Computed values

trigonal Ge₂O₆Te (#157) / r2SCAN / volumetric mass density: 6.13 g cm⁻³ / formation energy ΔEcp relative to the most competing phases: 113 meV per atom / atomisation energy per atom: 4.47 eV/atom